{"compound": "GeSe2 in non-crystalline form", "system": "one CO molecule, at one cell's bottleneck, centred 2.44 Å from the nearest atom of the undisturbed glass, closest contact C to Se 2.56 Å", "method": "r2SCAN+rVV10", "remark": "not checked against measurements; a learned potential made the glass; a lower path may be missing; counted from a lower form of the glass", "activation energy for diffusion, from the most stable site to the top of the easiest path through the glass [eV]": 1.08}